4H-silicon carbide (P63mc, #186), carbon-site titanium (Ti_C), site 2b, first coordination shell 4 × Si, average site–Si distance 1.88 Å | r2SCAN with HSE06 band edges (remark: such peaks were too low in GaN; this method missed its lab check on levels) | free-to-bound emission peak (radiative hole capture, initial q = +1) 1.34 eV
silicon carbodiimide nitride (Aea2, #41), carbon-site boron (B_C) | r2SCAN with HSE06 band edges + a polaron self-interaction correction (remark: such peaks were too low in GaN; this method missed its lab check on levels) | PL band maximum ħω_max for radiative capture of a CBM electron in charge state 0 2.85 eV
FeSi-type ruthenium monosilicide (P213, #198), iron interstitial (Fe_i) | r2SCAN with HSE06 band edges (remark: an unsure finite-size correction; a lower state may be missing; a charge may not be stable; such peaks were too low in GaN; this method missed its lab check on levels) | PL band maximum ħω_max for radiative capture of a CBM electron in charge state +1 0.33 eV
monoclinic hafnium oxide, hafnium-site barium (Ba_Hf) | r2SCAN with HSE06 band edges + a polaron self-interaction correction (remark: such peaks were too low in GaN) | PL band maximum ħω_max for radiative capture of a CBM electron in charge state -1 2.61 eV
HfZrO4 (P-1), Na on Hf's site, an ordered alloy | r2SCAN with HSE06 band edges + a polaron self-interaction correction (remark: a charge may not be stable; such peaks were too low in GaN) | PL band maximum ħω_max for radiative capture of a CBM electron in charge state -2 2.44 eV
zinc-blende aluminum antimonide, titanium interstitial (Ti_i) | r2SCAN+rVV10 with HSE06 band edges (remark: a lower state may be missing; a charge may not be stable; such peaks were too low in GaN) | PL band maximum ħω_max for radiative capture of a CBM electron in charge state +2 1.43 eV
arsenic triselenide (C2/m, #12), tungsten interstitial (W_i) | r2SCAN+rVV10 with HSE06 band edges (remark: a lower state may be missing; such peaks were too low in GaN; this method missed its lab check on levels) | free-to-bound emission peak (radiative hole capture, initial q = 0) 0.40 eV
cubic scandium oxide (Ia-3, #206), scandium-site copper (Cu_Sc), 8a site, CN = 6 (O), d_avg = 2.12 Å | r2SCAN with HSE06 band edges (remark: such peaks were too low in GaN; this method missed its lab check on levels) | PL band maximum ħω_max for radiative capture of a CBM electron in charge state 0 2.46 eV